| Crystal | Space group | Method | Result |
|---|---|---|---|
| InAl₂P₂Bi | I4̄m2, No. 119 | PET-OMat-S (machine-learned potential) | shear modulus (Hill average) 31.02 GPa; Young's modulus (Hill average) 78.60 GPa; elastic constant C11 104.2 GPa; elastic constant C12 24.59 GPa; elastic constant C13 41.52 GPa; elastic constant C33 82.18 GPa |
| In₅AlP₆ | Pmm2, No. 25 | HSE06 | calculated band gap 1.70 eV |
| Mg5S2Se3 | Imm2 | PET-MAD-S 1.6 (machine-learned potential) | shear modulus (Hill average) 18.75 GPa; Young's modulus (Hill average) 50.10 GPa; Poisson's ratio (Hill average) 0.336; longitudinal speed of sound in a polycrystal 5.188 km/s; transverse speed of sound in a polycrystal 2.576 km/s; elastic Debye temperature 295.0 K |
| BaCaF2Br2 | P4mm | r2SCAN | hole mass (harmonic mean over directions) 1.305 m_e |